* orthorhombic bismuth selenide bromide (Pnma): HSE06+D3 net magnetization 0.00 μB/atom
* tetragonal BaHgF$_{4}$ (I4/mcm): r²SCAN+rVV10 net magnetization 0.00 μB/atom
* rhombohedral RbSnF$_{3}$ (R3m): HSE06+D3 net magnetization 0.00 μB/atom
* tetragonal Sm$_{2}$SbN (P4/nmm): r2SCAN meta-GGA (remark: 4f moments left out) net magnetization 0.00 μB/atom